Simulation summary

PBE run on Lu5Rh3 (space group P63/mcm) finished: volume = 22.0 Å³/atom
r²SCAN run on Nb5GaSn3 (space group P63/mcm, #193) finished: density = 8.81 g/cm³, energy above competing phases = 16 meV/atom, cohesive energy = 5.23 eV/atom, states at Fermi level = 0.35 per eV per atom
r²SCAN run on Nb5Te4 (space group I4/m, #87) finished: magnetic moment = 0.00 μB/atom
r²SCAN run on RbNa2VO4 (space group I-42m, #121) finished: density = 3.27 g/cm³, energy above competing phases = 9 meV/atom, cohesive energy = 4.72 eV/atom